Crystal	Space group	System	Functional	Result
germanium disulphide	#137	As dopant on a Ge site	r2SCAN+rVV10 with HSE06 band edges	number of unpaired electrons per defect of charge +1 0.00; number of unpaired electrons per defect of charge 0 1; number of unpaired electrons per defect of charge -1 0.00
GaAl3As4	P-43m	(210) surface, ending in half a plane of Al over half a plane of As, Al (out of GaAl) and 2 As, from the bulk band edges	DFT (r2SCAN)	E_vac − E_VBM 5.4 eV